NaCuAl2Se4 in I-4 was studied in LC-ωPBE (remark: without LO-TO splitting), where its highest optical phonon frequency at Γ equals 389 cm-1.
Within SevenNet-l3i5 (machine-learned potential), Pb4ZnS4Se in R3m (remark: without LO-TO splitting) is found to have a highest optical phonon frequency at Γ of 238 cm-1.
ordered Ga0.5Al0.5BN2 in Pm was studied in r2SCAN meta-GGA (remark: without LO-TO splitting), where its highest optical phonon frequency at Γ equals 1016 cm-1.
NbSi4C5 in I-4 was studied in GFN1-xTB (tight binding) (remark: without LO-TO splitting), where its highest optical phonon frequency at Γ equals 717 cm-1.
Within PET-OMAD-S (machine-learned potential), Tl6MoO12 in R-3 (remark: without LO-TO splitting) is found to have a highest optical phonon frequency at Γ of 753 cm-1.
Within HSEsol, Ca2VN3 in C2/c (at the lattice parameters of Ca2NbN3) (remark: without LO-TO splitting) is found to have a highest optical phonon frequency at Γ of 786 cm-1.
IrAg2CuAl4 in P3m1 was studied in HSE06 hybrid DFT (remark: without LO-TO splitting), where its highest optical phonon frequency at Γ equals 375 cm-1.
Within DFT (PBEsol), Mg2OS in Pmmn (2 GPa) (remark: without LO-TO splitting) is found to have a highest optical phonon frequency at Γ of 618 cm-1.
Within HSE06 hybrid DFT, Mg2PH in R-3m (remark: without LO-TO splitting) is found to have a highest optical phonon frequency at Γ of 732 cm-1.
Within r2SCAN meta-GGA, In5PAs2Sb2 in Imm2 (+2.4% shear strain between [100] and [001]) (remark: without LO-TO splitting) is found to have a highest optical phonon frequency at Γ of 307 cm-1.
InGa3PSb3 in P3m1 (+2% uniaxial strain along [0001]) was studied in r2SCAN meta-GGA (remark: without LO-TO splitting), where its highest optical phonon frequency at Γ equals 329 cm-1.
AgAlSnSe4 in I-4 was studied in DFT (PBEsol) (remark: without LO-TO splitting), where its highest optical phonon frequency at Γ equals 357 cm-1.
Within vdW-DF2, Na2CdSbH in P4/mmm (remark: without LO-TO splitting) is found to have a highest optical phonon frequency at Γ of 745 cm-1.
ordered HfS1.25Te0.75 in P3m1 was studied in rVV10 (remark: without LO-TO splitting), where its highest optical phonon frequency at Γ equals 304 cm-1.
Within DFT (PBEsol), HfSiC2 in P63mc (remark: without LO-TO splitting) is found to have a highest optical phonon frequency at Γ of 839 cm-1.
Within optPBE-vdW, V2CuGa in Pmmm (remark: without LO-TO splitting) is found to have a highest optical phonon frequency at Γ of 277 cm-1.
IrPtCuGa in F-43m was studied in DFT (PBEsol) (remark: without LO-TO splitting), where its highest optical phonon frequency at Γ equals 215 cm-1.
Within HSE06 hybrid DFT, Cs2SrCdBi2 in P-4m2 (remark: without LO-TO splitting) is found to have a highest optical phonon frequency at Γ of 138 cm-1.
MgPb3Se3Te in R3m (at the lattice parameters of CdPb3Se3Te) was studied in HSE06 hybrid DFT (remark: without LO-TO splitting), where its highest optical phonon frequency at Γ equals 266 cm-1.
Within DFT (PBEsol), La8AgAuAl2 in I4/mmm (shear strain of +3% between the [100] and [001] directions) (remark: without LO-TO splitting) is found to have a highest optical phonon frequency at Γ of 226 cm-1.
TaPd6Al in P4/mmm was studied in MACE-MPA-0 (machine-learned potential) (remark: without LO-TO splitting), where its highest optical phonon frequency at Γ equals 230 cm-1.
Within PET-OMat-S (machine-learned potential), D019 Ti3Sn (remark: without LO-TO splitting) is found to have a highest optical phonon frequency at Γ of 259 cm-1.
Within DFT (PBEsol), PdRhIn2 in Fm-3m (remark: without LO-TO splitting) is found to have a highest optical phonon frequency at Γ of 161 cm-1.
GeSnS2Se2 in Pm was studied in rVV10 (remark: without LO-TO splitting), where its highest optical phonon frequency at Γ equals 304 cm-1.